Computed values

LaPd4Al (space group #65) by PBEsol+DMFT => theoretical band gap 0.00 eV
Ni3N (space group P6322), +1% uniaxial strain along [1-100] by OFR2 => theoretical band gap 0.00 eV
C40 VSi2 (space group P6222), +2% uniaxial strain along [0001], other dimensions held by MVS => theoretical band gap 0.00 eV; vs expt.: unstrained VSi2 (P6222): band gap 0 eV (a metal, no gap)
Pb3SnSe3Te (space group Amm2), -2% biaxial strain in the (001) plane by GGA-PBEsol => theoretical band gap 0.00 eV
ordered Mg0.25Hg0.75S (space group #160), +2.4% (0001) biaxial strain by GW (G₀W₀@r2SCAN) => theoretical band gap 0.66 eV
L12 TiPd3 (space group Pm-3m), -2.4% biaxial strain in the (111) plane by LDA => theoretical band gap 0.00 eV
SrAgSb (space group #187) by HSEsol => theoretical band gap 0.23 eV
ordered Pb2SnS0.5Te2.5 (space group #156) by TPSSh => theoretical band gap 0.80 eV
LiAgAl2Sn2Se8 (space group Imm2), +1.5% uniaxial strain along [001] by TASK => theoretical band gap 0.70 eV
ordered LaAs0.125P0.375Sb0.5 (space group #139), lattice fixed to that of Y8AsP3Sb4 by GGA-PBEsol => theoretical band gap 0.00 eV
ordered LaCdSi0.25Ge0.75 (space group #5) by HSE => theoretical band gap 0.00 eV
TiSn2S6 (space group #162) by vdW-DF2 => theoretical band gap 0.00 eV
Sr4AuZn3 (space group #25), -1% (001) biaxial strain by GGA-PBEsol => theoretical band gap 0.00 eV
MgHgZn3Se5 (space group Imm2) by r²SCAN => theoretical band gap 1.23 eV
VW3S7Te (space group #156) by HISS => theoretical band gap 0.00 eV
InSe (space group #92) by mTASK => theoretical band gap 2.46 eV; vs expt.: InSe (phase not stated): band gap 1.3 eV (298 K, direct, bulk)
CrF6 (space group #148), under 2 GPa pressure by HSE => theoretical band gap 3.15 eV
ZnMn2CrO6 (space group #146), +0.75% (0001) biaxial strain by PBEsol+DMFT => theoretical band gap 0.27 eV
InAlPBi (space group #156) by GGA-PBEsol => theoretical band gap 0.00 eV
MgHg2STe2 (space group #8), under 1 GPa pressure by HSE => theoretical band gap 0.89 eV
ordered Hf0.5Zr0.5Co2 (space group #216) by optB86b-vdW => theoretical band gap 0.00 eV
C5H10N10O2 (space group P-1), at 2 GPa by DD-RSH-CAM => theoretical band gap 6.85 eV
Nb3PdO8 (space group #8), lattice fixed to that of Nb3NiO8 by HSE => theoretical band gap 0.00 eV
Ba7Bi3N2 (space group #139) by optB88-vdW => theoretical band gap 0.00 eV